DFT results

wurtzite GaN, Mn–vacancy defect pair (MnGa–VGa), charge 0, spin 5/2, about Cs symmetry, nucleus: Ga with 4 N at 1.93 to 1.95 Å, 4.51 Å from the atom with the most spin, mean of 2 alike
functional: PBEsol on HSE06 geometries
remark: may be spin-contaminated; not a gapped ground state in this method; the isotropic part lacks core polarization
⁶⁹Ga isotropic hyperfine coupling: -16.2 MHz
anisotropic part (A∥ − a$_{iso}$)/2 of the ⁶⁹Ga hyperfine interaction: -0.30 MHz

alpha-Al$_{2}$O$_{3}$ in R$\bar{3}$c, no. 167, Ga–Hf defect pair (GaAl–HfAl), charge 0, spin 1/2, about C3 symmetry, nucleus: Ga with 3 O at 1.87 Å, part of the defect and with the most spin
functional: r²SCAN on HSE06 geometries
remark: this charge is never the stable one; the isotropic part lacks core polarization; in a test radical the isotropic part was over 25% off the all-electron value
⁶⁹Ga isotropic hyperfine coupling: 3931 MHz
anisotropic part (A∥ − a$_{iso}$)/2 of the ⁶⁹Ga hyperfine interaction: 73.1 MHz

cubic GaP, Zn–H defect pair ($\mathrm{Zn_{Ga}}$–$\mathrm{H_{i}}$), charge -1, spin 1/2, about Cs symmetry, nucleus: Ga with 4 P at 2.37 to 2.58 Å, with the most spin
functional: HSE
remark: this charge is never the stable one; the isotropic part lacks core polarization
⁶⁹Ga isotropic hyperfine coupling: 1719 MHz
anisotropic part (A∥ − a$_{iso}$)/2 of the ⁶⁹Ga hyperfine interaction: 59.8 MHz

zinc-blende GaAs in F$\bar{4}$3m, no. 216, Si–vacancy defect pair (SiAs–VGa), charge -1, spin 1/2, about Cs symmetry, nucleus: Ga with 4 As at 2.45 to 2.48 Å, 6.04 Å from the atom with the most spin, mean of 2 alike
functional: HSE
remark: this charge is never the stable one; the isotropic part lacks core polarization
⁶⁹Ga isotropic hyperfine coupling: 63.4 MHz
anisotropic part (A∥ − a$_{iso}$)/2 of the ⁶⁹Ga hyperfine interaction: 4.49 MHz

β-Ga$_{2}$O$_{3}$, Hf–Zn defect pair (HfGa–ZnGa), charge +1, spin 1/2, on the Ga site with 4 O at a mean 1.84 Å and the Ga site with 6 O at a mean 2.00 Å, about C1 symmetry, nucleus: Ga with 6 O at 1.92 to 2.06 Å, 2.02 Å from the atom with the most spin
functional: r²SCAN on HSE06 geometries
remark: the isotropic part lacks core polarization; in a test radical the isotropic part was over 25% off the all-electron value
⁶⁹Ga isotropic hyperfine coupling: -49.9 MHz
anisotropic part (A∥ − a$_{iso}$)/2 of the ⁶⁹Ga hyperfine interaction: -0.33 MHz

wurtzite AlN in P6$_{3}$mc, no. 186, Ga–O defect pair (GaAl–ON), charge 0, spin 1/2, about Cs symmetry, nucleus: Ga with 3 N at 1.96 to 1.97 Å, part of the defect and with the most spin
functional: DD-PBE0 on HSE06 geometries
remark: this charge is never the stable one; the isotropic part lacks core polarization
⁶⁹Ga isotropic hyperfine coupling: 2791 MHz
anisotropic part (A∥ − a$_{iso}$)/2 of the ⁶⁹Ga hyperfine interaction: 84.3 MHz